Simulation summary

Within WC, ScCuAgAl3 (P63/mmc) (remark: doubtful: it includes the strain energy of another functional's geometry) is found to have a formation energy per atom of -0.28 eV/atom.